Calculated properties

crystal	symmetry	system	method	remark	binding energy (positive for attraction) [eV]
NiSi (nickel monosilicide)	No. 62	As_Si + H_i defect complex, MnP prototype, 96-site supercell, pair distance 3.77 Å, 1 common host neighbour, H coordinated by 3 Ni and 2 Si	PBEsol on rescaled r2SCAN geometries	not checked against measurements	-0.011
Mo (molybdenum)	No. 229	Ti-F complex (substitutional Ti and off-center substitutional F on two Mo sites), separated by 3.38 Å, their lattice sites by 2.73 Å, no host atom adjacent to both, 5 Mo around F, 108-site supercell	RPBE on rescaled r2SCAN geometries	the same calculation in r2SCAN missed its lab check on indium's pairs in Cu and Ag; may include binding to the vacancy beside F	-0.168